Simulation summary

We ran r2SCAN+rVV10 on the 119Sn Mössbauer spectrum of Rb2BaSn2Te4 (C2/m) and found that its Sn Mössbauer isomer shift with respect to CaSnO3 or SnO2 is 2.92 mm/s, its quadrupole splitting (QS) at the Sn site is 0.71 mm/s, its Vzz at the Sn nucleus is -8.44 ×10²¹ V/m² and its EFG asymmetry parameter η at the Sn site is 0.29.
When RbNdSiSe4 (P2_1/m) is calculated with r2SCAN+rVV10, the hole eff. mass (b direction) is 0.30 m₀, the hole effective mass at 7° from the a axis is 3.7 m₀ and the hole mass 7° off the ab-plane normal is 6.4 m₀.
When Ni9InAl2 (P4/mmm) is calculated with r2SCAN (remark: metallic, and in good metals electrons carry most of the heat), the bulk/shear modulus ratio is 2.13, the vl is 6.10 km/s, the transverse wave speed cT is 3.28 km/s, the average sound velocity is 3.66 km/s, the Debye temp. is 482 K and the κph,min is 1.4 W m⁻¹ K⁻¹.
We ran r2SCAN on HfTiMnCo (P4mm) and found that its maximum ρλ over the transport axes is 30.8 ×10⁻¹⁶ Ω m².
When AuSn2Se4 (Cc) is calculated with r2SCAN+rVV10, the ⟨ε2^inter⟩ (800–2500 nm) is 11.
We ran r2SCAN on Sr2Pd2Ag3 (C2/m) and found that its Vzz at the Sr nucleus is 2.62 ×10²¹ V/m², its EFG asymmetry parameter η at the Sr site is 0.83, its size of the Sr NMR quadrupolar coupling CQ is 19.3 MHz, its highest Sr NQR frequency is 3.03 MHz, its Vzz at the Pd nucleus is -10.3 ×10²¹ V/m² and its EFG asymmetry parameter η at the Pd site is 0.76.
When Y2Pt4In3Sn (P-4m2) is calculated with r2SCAN, the hyperbolic bandwidth is 0.00 eV and the ⟨ε2^inter⟩ (800–2500 nm) is 39.
We ran r2SCAN+rVV10 on C16H10O2S (P-1) and found that its effective hole mass mh parallel to [01−1] is 2.7 m₀ and its hole mass along an axis tilted 11° from [011] is 11 m₀.
When Ni3S2 (Cmcm) is calculated with r2SCAN, the maximum ρλ over the transport axes is 31.6 ×10⁻¹⁶ Ω m².
We ran r2SCAN on Sr2Au4Ge3As (P-4m2) and found that its N(EF) is 0.39 per eV per atom.
We ran r2SCAN on SrY7 (Fm-3m) and found that its first-neighbor distance r(Sr–Y) is 3.70 Å and its smallest yttrium–yttrium separation d_min is 3.70 Å.
When Rb3UNp2Se6 (C2/m) is calculated with r2SCAN+rVV10 shifted to the HSE06 gap, the long-wavelength index of refraction is 2.63, the high-frequency dielectric constant ε∞ is 6.93, the refractive index at 589 nm is 2.34, the optical anisotropy Δn in the long-wavelength limit is 0.729, the birefringence at 589 nm is 0.289 and the direct absorption onset at α = 1 μm⁻¹ is 1.06 eV.